DFT results

hydroxylated monoclinic HfO2(-111), with 2.3 terminal OH, 2.3 bridging OH and 2.3 H2O per nm², C atom (in C2H6In; bonded to 3 H and In; one of 2 alike) of the adsorbed product of the step O-H* + InMe3 → O-InMe2* + CH4, coverage 0.76 per nm² / r²SCAN ΔSCF on r²SCAN+rVV10 geometries (remark: its lab check passed, but had no case like this; the product may have lower forms) / core-level C 1s binding energy (from the vacuum level of the adsorbate-free surface, calibrated to one measured line) 288.75 eV
α-cristobalite SiO2(101) with 4.9 single silanols per nm², C atom (in C5H5O3Ru; bonded to H, O and 2 C; one of 2 alike) of the adsorbed product of the step O-Ru(C5H5)* + O3 → O-Ru(C5H5O3)* (earlier: RuCp2 binds at O-H and loses Cp as CpH), coverage 0.61 per nm² / PBEsol ΔSCF on r²SCAN+rVV10 geometries (remark: its lab check passed, but had no case like this; the product may have lower forms) / core-level C 1s binding energy (from the vacuum level of the adsorbate-free surface, calibrated to one measured line) 292.00 eV